Computed values

ωB97M-V//ωB97X-D3(BJ) gives the gas-phase dissociation [(MgF2)2]⁻ (rearranged) → MgF2⁻ + MgF2 (remark: not checked against measurements) a dissociation energy D_0 of 3.16 eV.
ωB97M-V//ωB97X-D3(BJ) gives the gas-phase dissociation SiH2(nBu)⁻ → SiH2 + nBu⁻ (remark: not checked against measurements) a dissociation energy D_0 of 3.85 eV.
ωB97M-V//ωB97X-D3(BJ) predicts that the gas-phase dissociation Sc(OMe)3⁺ → Sc(OMe)2 + OCH3⁺ (rearranged) (remark: not checked against measurements) has a dissociation energy D_0 of 3.11 eV.
ωB97M-V//ωB97X-D3(BJ) gives the reaction RhH(PF3)3⁺(g) → RhH(PF3)2⁺(g) + PF3(g) (remark: not checked against measurements) a dissociation energy D_0 of 1.26 eV.